First-principles data

- Y_Nb substitutional defect in amorphous Ni₆₀Nb₄₀, site-averaged: RPBE on r²SCAN geometries (remark: not checked against measurements; a learned potential made the glass; only 2 sites gave a value) formation energy of the substitutional atom, bulk Y and Nb references 0.25 eV
- F in place of one Al atom 2.9 Å below the Al-terminated NiAl(100) surface, F relaxes off the site: rev-vdW-DF2 (remark: this method missed its lab check on pure metals; the clean slab may be magnetic) E_f(F_Al) vs. HF(g) − 0.5 H₂(g) and solid Al 2.43 eV
- Zn_Si in ZrSi₂(021) (Si termination, depth 5.3 Å), axes c < a < b: RPBE on rescaled rev-vdW-DF2 geometries (remark: the same calculation in rev-vdW-DF2 missed its lab check on pure metals) Zn_Si defect formation energy with chemical potentials from solid Zn and solid Si 0.73 eV
- Hf in place of one Ti atom 0.6 Å below the Si/Ti-terminated C54-TiSi2(131) surface, axes a < b < c: RPBE on rescaled rev-vdW-DF2 geometries (remark: the same calculation in rev-vdW-DF2 missed its lab check on pure metals) Hf_Ti defect formation energy with chemical potentials from solid Hf and solid Ti 0.28 eV, segregation energy ΔE_seg referenced to a like site 4.6 Å beneath the surface (negative values favour this site) -0.06 eV